Crystal  Symmetry  Method  Result
ZrAsO4  Cm, #8  DFT (r2SCAN)  conduction-band density-of-states effective mass 2.3 m_e; effective density of states in the conduction band at 300 K 8.5e+19 per cm³; energy distance from the lowest conduction band to the next 0.44 eV; effective mass of a hole (m*h) 3.9 m_e; DOS effective mass m*_DOS (holes) 6.9 m_e; effective DOS Nv (T = 300 K) 4.5e+20 per cm³
Ba(O2)2 (barium superoxide)  P2_1/c, #14  DFT (r2SCAN)  m* of holes at 7° from the a-axis 3.5 m_e; effective mass of holes in the b direction 12 m_e; hole effective mass at 7 degrees from the direction perpendicular to the ab plane 17 m_e
Fr2PdP  Amm2, #38  r²SCAN+rVV10  ΔEf -0.4 eV per atom
Ca2IrPt3Ga4  P-4m2, #115  DFT (r2SCAN)  L* 83; a* (CIELAB colour) -2; yellowness (b*) 4; CIELAB chroma C* 5